Computed values

Compound & System & Functional & Remark & Defect level (+1/-1) above E$_V$ of 4H-SiC [eV] \\
\hline
Si vacancy near the interface of SiO2 on 4H-SiC(11-20) & in 4H-SiC, 6.8 Å from interface 2, site coordinated by 4 C & TASK & one site in one model; a metastable level in HSE06; the defect moves or rebonds away from this site; the same calculation in HSE06 missed its lab check & 1.40 \\